Simulation summary

1. NbVN2 [P3m1], -1% uniaxial strain along [1-100]: PET-MAD-S 1.6 (machine-learned potential) energy relative to the unstrained cell 0.533 meV/atom, uniaxial stress, positive in tension -1.434 GPa
2. Rb2Se3 [Cmc21], -2.25% [010] uniaxial strain: DFT-PBEsol energy relative to the unstrained cell 1.171 meV/atom, uniaxial stress, positive in tension -0.504 GPa
3. half-Heusler TiCoSb [F-43m], +1.2% uniaxial strain along [110]: DFT-PBEsol energy relative to the unstrained cell 1.463 meV/atom, uniaxial stress, positive in tension 2.387 GPa
4. Al3In3N5P [P3m1], +1.5% equibiaxial strain in (0001): DFT-r2SCAN energy relative to the unstrained cell 5.053 meV/atom, mean in-plane stress, positive in tension 3.803 GPa
5. SSb2Te2, free-standing 2D crystal, strained -0.75% along both in-plane axes: PET-OMat-S+D3(BJ) (machine-learned potential) energy relative to the unstrained cell 0.693 meV/atom, mean in-plane stress, positive in tension -0.496 N/m
6. Ge2SiSn [R3m], +2% (10-10) biaxial strain, out-of-plane dimension fixed: GFN1-xTB (tight binding) energy relative to the unstrained cell 9.285 meV/atom, mean in-plane stress, positive in tension 2.760 GPa
7. Ga2SeTe [R3m], -2.4% equibiaxial strain in (0001): PET-OMAD-S+D3(BJ) (machine-learned potential) energy relative to the unstrained cell 9.282 meV/atom, mean in-plane stress, positive in tension -2.565 GPa
8. Co6TiW [P4/mmm], +2.25% equibiaxial strain in (001): DFT-PBE (remark: doubtful) energy relative to the unstrained cell 13.00 meV/atom
9. GeO4Si [Cmmm], +1% [010] uniaxial strain: rigid-ion Morse (force field) energy relative to the unstrained cell 1.290 meV/atom, uniaxial stress, positive in tension 4.599 GPa
10. AlF6K2Na [Fm-3m], -2% equibiaxial strain in (111): DFT-PBE energy relative to the unstrained cell 3.313 meV/atom, mean in-plane stress, positive in tension -1.887 GPa
11. C2Ge4Si5Sn [Cm], +0.8% [100] uniaxial strain: PET-MAD-S 1.6 (machine-learned potential) energy relative to the unstrained cell 0.454 meV/atom, uniaxial stress, positive in tension 1.010 GPa
12. Cu4LiY [F-43m], -1.5% [110] uniaxial strain: MACE-MPA-0 (machine-learned potential) energy relative to the unstrained cell 0.965 meV/atom, uniaxial stress, positive in tension -1.346 GPa
13. AlAsGaSb [R3m], +0.8% equibiaxial strain in (0001): DFT-PBE energy relative to the unstrained cell 1.128 meV/atom, mean in-plane stress, positive in tension 0.888 GPa
14. O2PbZn [P4mm], -3% strain along the [100] axis, no transverse cell relaxation: DFT (LDA) energy relative to the unstrained cell 5.770 meV/atom, uniaxial stress, positive in tension -3.927 GPa
15. In2AsSb [P-4m2], +3% biaxial strain in the (001) plane, other dimensions held: DFT-PBEsol (remark: doubtful) energy relative to the unstrained cell 17.20 meV/atom
16. Li2PbGeS4 [I-4], -1% biaxial strain in the (001) plane: SevenNet-0 (machine-learned potential) energy relative to the unstrained cell 0.467 meV/atom, mean in-plane stress, positive in tension -0.303 GPa